Pr2CI2 (space group P-3m1)
functional: rev-vdW-DF2
remark: 4f moments left out
magnetic moment per atom: 0.00 Bohr magnetons per atom